crystal & space group & system & functional & remark & electron trapping cross-section at 450 K, direct multiphonon mechanism, trap charge +1 before capture [cm²] \\
\hline
ordered Hf$_{0.5}$Zr$_{0.5}$O$_2$ & Pc, monoclinic & complex formed by H in an interstitial position and a Ta atom occupying a Hf lattice site, spin state with total moment 1 μB for defect charge +1 and 0 μB for defect charge 0, metastable form of the defect at charge +1 & HSE06 + one-dimensional multiphonon theory & one charge is never the lowest (negative U); a lower electronic state was found; one vibration describes it poorly; other routes probably dominate; near or past the s-wave limit, so it only shows fast capture; such values missed their lab check badly, and real capture can be far faster & 9.1e-15 \\